| Compound | Symmetry | System | Theory | Electron affinity (EA) [eV] |
|---|---|---|---|---|
| InGaNAs | P3m1 | (11-20) face, 5.3 Å thick | DFT-PBE | 4.5 |